Computed values

At the r2SCAN meta-GGA level, cubic Fe$_{2}$Ru$_{3}$RhSn$_{2}$ in Pn$\bar{3}$m, cubic shows a bulk modulus of 216 GPa.
At the r2SCAN meta-GGA level, orthorhombic NiBeSi in Pnma, orthorhombic shows a bulk modulus of 174 GPa.
According to r2SCAN meta-GGA, rhombohedral VCr$_{3}$B$_{8}$ in R$\bar{3}$m, rhombohedral has a bulk modulus of 262 GPa.
At the r2SCAN meta-GGA level, trigonal Na$_{3}$Li$_{2}$Fe$_{3}$Zr$_{2}$Ti$_{2}$O$_{15}$ in P321, trigonal shows a bulk modulus of 110 GPa.
At the r2SCAN meta-GGA level, monoclinic KFeS$_{2}$ in C2/c, monoclinic shows a bulk modulus of 21 GPa.
According to r²SCAN+rVV10, trigonal Cd$_{5}$Se$_{4}$S in P3m1, trigonal has a bulk modulus of 55 GPa.
According to r²SCAN+U, Cu2V3O6 in P-1 has a bulk modulus of 126 GPa.
At the r²SCAN+rVV10 level, trigonal ZnReCl$_{6}$ in P$\bar{3}$1c, trigonal shows a bulk modulus of 21 GPa.
At the r2SCAN meta-GGA level, Pd3B in Pnma shows a bulk modulus of 192 GPa.
At the r2SCAN meta-GGA level, monoclinic LiCoF$_{4}$ in P2$_{1}$/c, monoclinic shows a bulk modulus of 69 GPa.
At the r2SCAN meta-GGA level, HfTiReAu in P4/nmm shows a bulk modulus of 193 GPa.
At the r2SCAN meta-GGA level, triclinic SiB$_{20}$P$_{20}$ in P1, triclinic shows a bulk modulus of 166 GPa.
According to r2SCAN meta-GGA, rhombohedral La$_{2}$Co$_{15}$Ni$_{2}$ in R$\bar{3}$m, rhombohedral has a bulk modulus of 138 GPa.
At the r²SCAN+U+rVV10 level, triclinic FeSeCl$_{7}$ in P1, triclinic shows a bulk modulus of 13 GPa.
According to DFT (PBEsol), orthorhombic YFe$_{2}$SiC in Cmcm, orthorhombic has a bulk modulus of 191 GPa.
At the r2SCAN meta-GGA level, orthorhombic WMo$_{2}$B$_{2}$ in Cmmm, orthorhombic shows a bulk modulus of 326 GPa.
At the DFT (PBEsol) level, tetragonal Ti$_{2}$V$_{5}$Al in P4/mmm, tetragonal shows a bulk modulus of 133 GPa.
At the r2SCAN meta-GGA level, orthorhombic LuScAl$_{2}$O$_{6}$ in Pmc2$_{1}$, orthorhombic shows a bulk modulus of 225 GPa.
According to r²SCAN+rVV10, hexagonal FrAcPo$_{2}$ in P6$_{3}$/mmc, hexagonal has a bulk modulus of 24 GPa.
According to r²SCAN+rVV10, KTlBr4 in Pnna has a bulk modulus of 14 GPa.
At the r²SCAN+U level, trigonal Li$_{10}$MnVO$_{7}$ in P3m1, trigonal shows a bulk modulus of 105 GPa.
At the DFT (PBEsol) level, orthorhombic ScMoFeRu$_{3}$Ga$_{2}$ in Cmme, orthorhombic shows a bulk modulus of 217 GPa.
At the r2SCAN meta-GGA level, MnRhB in Pnma shows a bulk modulus of 193 GPa.
According to r2SCAN meta-GGA, trigonal TbCr$_{3}$Te$_{3}$ in P$\bar{3}$m1, trigonal has a bulk modulus of 52 GPa.
At the r2SCAN meta-GGA level, tetragonal Ba$_{3}$Ir$_{5}$O$_{15}$ in P4/mbm, tetragonal shows a bulk modulus of 195 GPa.
According to r2SCAN meta-GGA, cubic Ca$_{2}$MnAl$_{3}$ in P4$_{3}$32, cubic has a bulk modulus of 57 GPa.
According to r²SCAN+rVV10, cubic Sc$_{2}$GeSe$_{4}$ in Fd$\bar{3}$m, cubic has a bulk modulus of 57 GPa.
At the r2SCAN meta-GGA level, orthorhombic CoPd$_{5}$Si$_{3}$ in Amm2, orthorhombic shows a bulk modulus of 180 GPa.
According to r2SCAN meta-GGA, Cs2Sr(TeO4)(TeO3) in P3m1 has a bulk modulus of 28 GPa.
At the r²SCAN+rVV10 level, K3CaY3Te7 in R3m shows a bulk modulus of 32 GPa.
At the r2SCAN meta-GGA level, cubic Y$_{3}$Sn in Pm$\bar{3}$m, cubic shows a bulk modulus of 52 GPa.
According to r2SCAN meta-GGA, rhombohedral ThVN$_{3}$ in R3c, rhombohedral has a bulk modulus of 167 GPa.